[HSE06] UPu2S5 [Pnma, orthorhombic]: theoretical band gap = 1.3 eV
[r2SCAN] Sr2NiPt4Ga3 [P-4m2, tetragonal]: density of states at the Fermi level = 0.47 per eV per atom
[HSE06] Rb2CoS2 [Ibam]: theoretical minimum direct band gap = 3.75 eV
[r2SCAN] La3Ge4 [Cmcm, orthorhombic]: formation energy per atom = -0.9 eV per atom
[r2SCAN+rVV10] La3Te4Br [Pnma]: stiffness coefficient c11 = 92.4 GPa, stiffness coefficient c12 = 38.4 GPa, stiffness coefficient c13 = 37.8 GPa, stiffness coefficient c22 = 95.9 GPa, stiffness coefficient c23 = 36.8 GPa, stiffness coefficient c33 = 94.4 GPa
[r2SCAN+rVV10] SrRhBi2 [Cmcm, orthorhombic]: occupation n_4d per Rh atom = 8.6, band center ε_4d − EF of occupied Rh states = -2.26 eV, occupation n_6s per Bi atom = 1.8, band center ε_6s − EF of occupied Bi states = -11.21 eV, occupation n_6p per Bi atom = 3.6, band center ε_6p − EF of occupied Bi states = -2.96 eV
[r2SCAN] Na4Tl3AgO8 [C2/m]: non-SOC r2SCAN band gap = 1.15 eV
[r2SCAN] NbVMoRu [F-43m, cubic]: atomic volume = 15 Å³/atom
[r2SCAN+rVV10] C26H34N4O10 [P-1, triclinic]: occupation n_2p per N atom = 3.7, centre of gravity of the occupied N 2p states with respect to the top of the valence band = -6.45 eV
[r2SCAN] ZrPd5Au6 [Cmmm, orthorhombic]: nearest-neighbour Zr–Pd distance = 2.81 Å, nearest-neighbour Pd–Au distance = 2.83 Å
[r2SCAN] B2 CoGa [Pm-3m, cubic]: Co 3d partial density of states at the Fermi level per eV per Co atom = 0.46, Ga 4s partial density of states at the Fermi level per eV per Ga atom = 0.010, Ga 4p partial density of states at the Fermi level per eV per Ga atom = 0.11
[r2SCAN+rVV10] neodymium antimonide (NdSb) [Fm-3m, cubic]: reflectivity at 450 nm = 38 %, reflectivity at 550 nm = 38 %, reflectivity at 633 nm = 38 %, reflectivity at 650 nm = 38 %